1. adsorbed SiBr2CH3 on the Mo–Si-terminated t-MoSi2(110) surface (t = tetragonal): rev-vdW-DF2 shortest Si–Mo bond length between adsorbate and surface 2.48 angstrom, shortest bond from adsorbate Si to surface Si 2.78 angstrom, shortest Br–Mo bond length between adsorbate and surface 2.75 angstrom, carbon–hydrogen bond length in the adsorbate 1.10 angstrom, carbon–silicon bond length in the adsorbate 1.89 angstrom, max. Si-Br bond length (adsorbate) 2.58 angstrom